Computed values

compound, space group, case, functional, result
KAg₂ intermetallic, P6₃/mmc, r2SCAN-relaxed structure, LAK, "(ρ₀λ)_a, constant mean free path 19.5 ×10⁻¹⁶ Ω m²; ρλ along the c axis at constant λ 22.3 ×10⁻¹⁶ Ω m²; ρλ product (constant mean free path, from the direction-averaged conductivity) 20.3 ×10⁻¹⁶ Ω m²"
Chevrel phase InMo₆Se₈, R3̄, r2SCAN-relaxed structure, DFT-PBEsol, "(ρ₀λ)_a, constant mean free path 42.9 ×10⁻¹⁶ Ω m²; ρλ along the c axis at constant λ 41.4 ×10⁻¹⁶ Ω m²; ρλ product (constant mean free path, from the direction-averaged conductivity) 42.4 ×10⁻¹⁶ Ω m²"
KSn₂ intermetallic, P6₃/mmc, r2SCAN-relaxed structure, DFT-r2SCAN, "(ρ₀λ)_a, constant mean free path 16.4 ×10⁻¹⁶ Ω m²; ρλ along the c axis at constant λ 18.4 ×10⁻¹⁶ Ω m²; ρλ product (constant mean free path, from the direction-averaged conductivity) 17.0 ×10⁻¹⁶ Ω m²"
ReCoB (rhenium cobalt boride), Pnma, "after r2SCAN structural relaxation, unit cell with b < a < c", DFT-HSE06, "(ρ₀λ)_a, constant mean free path 26.9 ×10⁻¹⁶ Ω m²; (ρ₀λ)_b, constant mean free path 9.90 ×10⁻¹⁶ Ω m²; ρλ along the c axis at constant λ 16.5 ×10⁻¹⁶ Ω m²; ρλ product (constant mean free path, from the direction-averaged conductivity) 15.1 ×10⁻¹⁶ Ω m²"